DFT results

Formula	Case	Theory	Remark	Result
homogeneous gas-phase protolytic reaction between MoCl$_5$ and HI producing MoCl$_4$I and HCl	-	transition-state theory with Eckart tunneling on ωB97M-V//ωB97X-D3(BJ)	this method missed its lab check on rates	log10 k$_{HPL}$ at 100 °C (k in cm³/molecule/s) -18.3; log10 k$_{HPL}$ at 200 °C (k in cm³/molecule/s) -17.3; log10 k$_{HPL}$ at 300 °C (k in cm³/molecule/s) -16.6; log10 k$_{HPL}$ at 400 °C (k in cm³/molecule/s) -16.1
rock salt ZnO with Cd on 50% of the cation sites	stress-free, one quasi-random Zn24Cd24O48 cell	r2SCAN+rVV10	this method missed its lab check; an electronic state is unsure	ΔE vs. wurtzite (B4) 28.4 meV per formula unit